Calculated properties

Mn2SnS4 [Cmmm]
functional: r2SCAN + SOC
magnetic anisotropy energy density: 0.0008 MJ/m³
anisotropy energy E_ani: 0.0003 meV per magnetic atom